| Crystal | Symmetry | Case | Method | Remark | Result |
|---|---|---|---|---|---|
| RuCuAl | F4̄3m | - | PET-MAD-S 1.6 (machine-learned potential) | - | Voigt–Reuss–Hill shear modulus 6.38 GPa; VRH Young's modulus 18.88 GPa; C11 160.1 GPa; C12 149.7 GPa; C44 7.29 GPa; isotropic Poisson ratio (VRH) 0.479 |
| AgSbTi₂O₆ | R3 | (0001) biaxial strain, ε = -2.25% | MACE-MPA-0 (machine-learned potential) | doubtful: it relaxed to a cell whose proportions differ from the given one's by over 8% | E_strained − E_unstrained 7.720 meV/atom; mean in-plane stress σ∥ (positive = tensile) -3.923 GPa |
| In3GaSbP3 | R3m | -1% biaxial strain in the (0001) plane | r²SCAN | - | wavenumber of the lowest-lying optical phonon at the Brillouin zone centre (negative if imaginary) 57.90 cm⁻¹ |
| NaFeAs | P4/nmm | +2.4% biaxial strain in the (001) plane | MS2 | - | density of states N(E) averaged over approximately EF ± 0.2 eV 0.463 states/eV per atom |